First-principles data

r²SCAN predicts that rock-salt ZrS (Fm-3m) has a density ρ of 5.74 g/cm³, an energy above the lowest-energy combination of other phases of 298 meV per atom, a cohesive energy per atom of 5.88 eV/atom and a Fermi-level density of states of 0.66 per eV per atom.